DFT results

compound  space group  case  method  result
BeHgZn2Te4  Pm, monoclinic  +4.5% (001) biaxial strain, out-of-plane dimension fixed  DFT-PBEsol  mean nearest-neighbour (NN) spacing 2.626 angstrom; minimum distance from Hg to its nearest neighbors 2.821 angstrom; maximum first-shell bond length around mercury 2.858 angstrom
ScTaO4  Pbcn, orthorhombic  with the lattice vectors of AlTaO4  DFT-PBE  mean nearest-neighbour (NN) spacing 1.919 angstrom; mean bond length between the Sc site and its 6 nearest neighbours 2.006 angstrom
NaNbCl6  -  sheet, isotropic in-plane strain of -3%  DFT-PBEsol  mean nearest-neighbour (NN) spacing 2.402 angstrom
Ta2AsP  Imm2, orthorhombic  [010]–[100] shear strain: +4.5%  DFT-PBE  mean nearest-neighbour (NN) spacing 2.531 angstrom; minimum distance from P to its nearest neighbors 2.517 angstrom; maximum first-shell bond length around phosphorus 2.618 angstrom